First-principles data

crystal & symmetry & system & functional & result \\
\hline
GaSc4N5 & I4/m & - & DFT (PBEsol) & elastic constant C13 121.5 GPa; elastic constant C33 388.6 GPa; elastic constant C44 161.2 GPa \\
Al4AsSb3 & R3m & - & DFT (PBE) & elastic constant C13 26.23 GPa; elastic constant C33 106.8 GPa; elastic constant C44 28.10 GPa \\
CdCuO2 & P4/mmm & - & DFT (PBE) & elastic constant C13 56.40 GPa; elastic constant C33 177.7 GPa; elastic constant C44 20.66 GPa; Poisson's ratio (Voigt–Reuss–Hill average) 0.344 \\
InGaS2 & P63mc & - & vdW-DF-cx & elastic constant C13 13.77 GPa; elastic constant C33 45.49 GPa; elastic constant C44 11.60 GPa \\
YScAlN3 & P3m1 & - & DFT (PBE) & elastic constant C13 87.61 GPa; elastic constant C33 411.8 GPa; elastic constant C44 119.7 GPa; Poisson's ratio (Voigt–Reuss–Hill average) 0.243; vL (polycrystal) 8.465 km/s; shear sound speed (polycrystalline) 4.932 km/s \\
GaAl3P2Sb2 & P-4m2 & - & r2SCAN+D3(BJ) & elastic constant C13 54.20 GPa; elastic constant C33 106.6 GPa; elastic constant C44 50.18 GPa; Poisson's ratio (Voigt–Reuss–Hill average) 0.265; Vickers hardness (empirical model) 6.164 GPa; vL (polycrystal) 5.705 km/s \\
Na3Cl2I & P-3m1 & - & DFT-LDA & elastic constant C13 19.98 GPa; elastic constant C33 39.60 GPa; elastic constant C44 18.95 GPa \\
SnSi5C6 & P3m1 & - & GFN1-xTB (tight binding) & elastic constant C13 82.83 GPa; elastic constant C33 425.7 GPa; elastic constant C44 96.18 GPa; Poisson's ratio (Voigt–Reuss–Hill average) 0.244; Vickers hardness (empirical model) 18.70 GPa; vL (polycrystal) 9.617 km/s \\
InAlMgO4 & R3m & - & DFT (PBEsol) & elastic constant C13 115.3 GPa; elastic constant C33 268.0 GPa; elastic constant C44 70.02 GPa; Poisson's ratio (Voigt–Reuss–Hill average) 0.323; vL (polycrystal) 7.260 km/s; shear sound speed (polycrystalline) 3.714 km/s \\
AgZn & P4/mmm & starting from the P4/mmm structure & DFT (PBEsol) & elastic constant C13 113.2 GPa; elastic constant C33 114.2 GPa; elastic constant C44 68.44 GPa; Poisson's ratio (Voigt–Reuss–Hill average) 0.403; vL (polycrystal) 3.923 km/s; shear sound speed (polycrystalline) 1.583 km/s \\
HfPI & P3m1 & - & DFT-LDA & elastic constant C13 8.67 GPa; elastic constant C33 50.05 GPa; elastic constant C44 15.06 GPa; Poisson's ratio (Voigt–Reuss–Hill average) 0.206 \\
Al3As2Sb & P3m1 & - & DFT-LDA & elastic constant C13 34.01 GPa; elastic constant C33 134.4 GPa; elastic constant C44 33.71 GPa; Poisson's ratio (Voigt–Reuss–Hill average) 0.258; Vickers hardness (empirical model) 5.797 GPa; vL (polycrystal) 5.414 km/s \\
GaBP2 & R3m & - & DFT (PBE) & elastic constant C13 43.67 GPa; elastic constant C33 266.3 GPa; elastic constant C44 72.43 GPa; Poisson's ratio (Voigt–Reuss–Hill average) 0.197; Vickers hardness (empirical model) 11.80 GPa; vL (polycrystal) 7.503 km/s \\
Al2SbAs & P-4m2 & - & DFT (PBEsol) & elastic constant C13 43.24 GPa; elastic constant C33 88.62 GPa; elastic constant C44 41.37 GPa; Poisson's ratio (Voigt–Reuss–Hill average) 0.264; Vickers hardness (empirical model) 4.956 GPa; vL (polycrystal) 5.121 km/s \\
Li2NbBiO6 & R3 & - & DFT (PBE) & elastic constant C13 13.76 GPa; elastic constant C33 93.57 GPa; elastic constant C44 9.50 GPa; Poisson's ratio (Voigt–Reuss–Hill average) 0.358; vL (polycrystal) 4.014 km/s; shear sound speed (polycrystalline) 1.889 km/s \\
HgMgS2 & P63mc & - & DFT-LDA & elastic constant C13 45.54 GPa; elastic constant C33 91.18 GPa; elastic constant C44 12.97 GPa; Poisson's ratio (Voigt–Reuss–Hill average) 0.385; vL (polycrystal) 4.038 km/s; shear sound speed (polycrystalline) 1.746 km/s \\
Pb2SnTiO6 & P4mm & - & DFT (PBEsol) & elastic constant C13 84.61 GPa; elastic constant C33 126.6 GPa; elastic constant C44 37.87 GPa; Poisson's ratio (Voigt–Reuss–Hill average) 0.308; vL (polycrystal) 4.739 km/s; shear sound speed (polycrystalline) 2.494 km/s \\
Al4Se3S & P3m1 & - & r2SCAN+rVV10 & elastic constant C13 9.40 GPa; elastic constant C33 34.36 GPa; elastic constant C44 8.36 GPa \\
Sn2GeSi & R3m & - & RPBE & elastic constant C13 22.48 GPa; elastic constant C33 92.25 GPa; elastic constant C44 25.49 GPa; Poisson's ratio (Voigt–Reuss–Hill average) 0.260; Vickers hardness (empirical model) 3.662 GPa; vL (polycrystal) 4.028 km/s \\
Al4TeSe2S & P3m1 & - & PBE+D3(BJ) & elastic constant C13 10.02 GPa; elastic constant C33 36.71 GPa; elastic constant C44 9.20 GPa; Poisson's ratio (Voigt–Reuss–Hill average) 0.247 \\
SnSi4C5 & I-4 & - & GFN1-xTB (tight binding) & elastic constant C13 139.4 GPa; elastic constant C33 302.9 GPa; elastic constant C44 157.3 GPa; Poisson's ratio (Voigt–Reuss–Hill average) 0.242; Vickers hardness (empirical model) 18.16 GPa; vL (polycrystal) 9.208 km/s \\
In2AlP3 & P3m1 & - & DFT (PBEsol) & elastic constant C13 40.77 GPa; elastic constant C33 138.0 GPa; elastic constant C44 31.40 GPa; Poisson's ratio (Voigt–Reuss–Hill average) 0.288; Vickers hardness (empirical model) 5.411 GPa; vL (polycrystal) 5.423 km/s \\
Ga5ScN6 & P3m1 & - & DFT (PBE) & elastic constant C13 87.99 GPa; elastic constant C33 312.5 GPa; elastic constant C44 57.29 GPa; Poisson's ratio (Voigt–Reuss–Hill average) 0.289; vL (polycrystal) 7.057 km/s; shear sound speed (polycrystalline) 3.843 km/s \\
Au2ZnO4 & I41/amd & - & DFT (PBEsol) & elastic constant C13 57.07 GPa; elastic constant C33 51.64 GPa; elastic constant C44 14.50 GPa; Poisson's ratio (Voigt–Reuss–Hill average) 0.351; vL (polycrystal) 3.609 km/s; shear sound speed (polycrystalline) 1.731 km/s \\
LaBiGa2O6 & R3 & - & BLYP & elastic constant C13 43.56 GPa; elastic constant C33 146.2 GPa; elastic constant C44 46.57 GPa; Poisson's ratio (Voigt–Reuss–Hill average) 0.276; vL (polycrystal) 4.861 km/s; shear sound speed (polycrystalline) 2.705 km/s \\
GaBAsSb & R3m & - & PBE+D3 & elastic constant C13 27.93 GPa; elastic constant C33 187.8 GPa; elastic constant C44 49.18 GPa; Poisson's ratio (Voigt–Reuss–Hill average) 0.198; Vickers hardness (empirical model) 8.645 GPa; vL (polycrystal) 5.253 km/s \\
HfSeTe & P3m1 & - & PBE+D3(BJ) & elastic constant C13 11.33 GPa; elastic constant C33 47.73 GPa; elastic constant C44 16.15 GPa; Poisson's ratio (Voigt–Reuss–Hill average) 0.201 \\
BeCd2Se2Te & P3m1 & - & DFT (PBE) & elastic constant C13 31.35 GPa; elastic constant C33 95.63 GPa; elastic constant C44 16.43 GPa; Poisson's ratio (Voigt–Reuss–Hill average) 0.322; vL (polycrystal) 3.734 km/s; shear sound speed (polycrystalline) 1.913 km/s \\
NbC (niobium(IV) carbide) & P-6m2 & - & DFT (PBEsol) & elastic constant C13 145.4 GPa; elastic constant C33 719.8 GPa; elastic constant C44 46.28 GPa; directionally averaged bare plasma frequency 5.499 eV; free-carrier plasma energy in the ab plane 5.641 eV; bare c-axis plasma frequency ωp,c 5.205 eV \\
ScAlN2 & P4/mmm & - & DFT (PBEsol) & elastic constant C13 133.1 GPa; elastic constant C33 404.6 GPa; elastic constant C44 202.2 GPa \\
W2Mo2S7Se & P3m1 & - & GFN1-xTB (tight binding) & elastic constant C13 12.93 GPa; elastic constant C33 82.64 GPa; elastic constant C44 9.06 GPa; Poisson's ratio (Voigt–Reuss–Hill average) 0.277 \\
ScYN2 & P3m1 & - & DFT (PBEsol) & elastic constant C13 96.91 GPa; elastic constant C33 201.9 GPa; elastic constant C44 104.9 GPa; Poisson's ratio (Voigt–Reuss–Hill average) 0.339; vL (polycrystal) 6.865 km/s; shear sound speed (polycrystalline) 3.386 km/s \\